First-principles data

| Crystal | Space group | Theory | Mean atomic volume [A^3/atom] |
|---|---|---|---|
| Mo₂H | I4₁/amd, no. 141 | HSE06 hybrid DFT | 11.1 |